Computed values

Formula & Space group & Case & Functional & Remark & Result \\
\hline
epsilon-TaN (10-10) surface & P-62m & film 16.6 angstroms in thickness & PBE & - & density of states within about 0.2 eV of the Fermi level 0.243 states/eV per atom \\
Lu2Pd2In & P4/mbm & (100) surface, 7.5 Å film & PBEsol & doubtful & density of states within about 0.2 eV of the Fermi level 0.613 states/eV per atom \\
NiPt$_{2}$ (0001) surface & P-3m1 & film 6.5 angstroms in thickness & PBE & - & density of states within about 0.2 eV of the Fermi level 1.338 states/eV per atom; spin polarisation near the Fermi level -69.33 %; largest spin moment on one atom 1.000 μB \\
L10 CuAu & P4/mmm & - & PBE & - & density of states within about 0.2 eV of the Fermi level 0.292 states/eV per atom; mean Fermi velocity 11.63 10⁵ m/s \\
SnNi$_{2}$Li (110) surface & Fm-3m & film 10.6 angstroms in thickness & r2SCAN & - & density of states within about 0.2 eV of the Fermi level 0.625 states/eV per atom \\
PdBi (11-20) surface & P6$_{3}$/mmc & film 13.0 angstroms in thickness & PBE & - & density of states within about 0.2 eV of the Fermi level 0.571 states/eV per atom \\
NbZrHfN$_{3}$ (110) surface & I4mm & film 8.9 angstroms in thickness & PBEsol & - & density of states within about 0.2 eV of the Fermi level 0.360 states/eV per atom \\
PtPdSTe & R3m & freestanding sheet, 2 layers thick & rev-vdW-DF2 & - & density of states within about 0.2 eV of the Fermi level 0.557 states/eV per atom \\
Mo$_{2}$Nb$_{2}$Ta$_{2}$C$_{3}$ & C2/m & - & PBE & - & density of states within about 0.2 eV of the Fermi level 0.368 states/eV per atom \\
Lu & P6$_{3}$/mmc & - & r2SCAN & - & density of states within about 0.2 eV of the Fermi level 1.679 states/eV per atom; mean Fermi velocity 2.986 10⁵ m/s \\
TiHf$_{2}$C$_{3}$ (001) surface & Immm & film 14.3 angstroms in thickness & PBE & - & density of states within about 0.2 eV of the Fermi level 0.268 states/eV per atom \\
AlFe$_{2}$B$_{2}$ (100) surface & Cmmm & film 7.2 angstroms in thickness & PBEsol & - & density of states within about 0.2 eV of the Fermi level 0.712 states/eV per atom; spin polarisation near the Fermi level -22.09 %; largest spin moment on one atom 1.048 μB \\
NbTa$_{2}$N$_{3}$ (010) surface & Imm2 & film 13.5 angstroms in thickness & r2SCAN & - & density of states within about 0.2 eV of the Fermi level 0.308 states/eV per atom \\
WGe$_{2}$ (110) surface & I4/mmm & film 14.0 angstroms in thickness & LDA & - & density of states within about 0.2 eV of the Fermi level 0.600 states/eV per atom \\
hcp La (10-10) surface & P6$_{3}$/mmc & film 9.5 angstroms in thickness & PBE & - & density of states within about 0.2 eV of the Fermi level 1.879 states/eV per atom \\
1T-TiSe$_{2}$ & P-3m1 & freestanding sheet, 5 layers thick & r²SCAN+rVV10 & - & density of states within about 0.2 eV of the Fermi level 0.237 states/eV per atom \\
MnP-type ZrTe (001) surface & Pnma & film 14.1 angstroms in thickness & LDA & - & density of states within about 0.2 eV of the Fermi level 0.826 states/eV per atom \\
FeCo3B2 & Fmm2 & (110) surface, 7.3 Å film & r2SCAN & - & density of states within about 0.2 eV of the Fermi level 0.534 states/eV per atom; spin polarisation near the Fermi level -53.47 %; largest spin moment on one atom 2.905 μB \\
SnPd$_{2}$Li & - & slab cut parallel to the (110) plane, ca. 9 Å thick, outermost tin exchanged for gallium & AM05 & doubtful & density of states within about 0.2 eV of the Fermi level 0.409 states/eV per atom \\
TaS$_{2}$ & R-3m & freestanding sheet, 4 layers thick & LDA & - & density of states within about 0.2 eV of the Fermi level 0.490 states/eV per atom \\
karelianite (V$_{2}$O$_{3}$) & - & - & PBE & doubtful & density of states within about 0.2 eV of the Fermi level 0.261 states/eV per atom; spin polarisation near the Fermi level 35.73 % \\
dhcp Au (0001) surface & - & film 4.8 angstroms in thickness & SCAN & doubtful & density of states within about 0.2 eV of the Fermi level 0.296 states/eV per atom \\
CdPd$_{2}$La$_{2}$ & P4/mbm & - & PBEsol & doubtful & density of states within about 0.2 eV of the Fermi level 0.703 states/eV per atom \\
MnP-type NiSi & Pnma & (100) surface, 13.0 Å film & PBEsol & - & density of states within about 0.2 eV of the Fermi level 0.453 states/eV per atom \\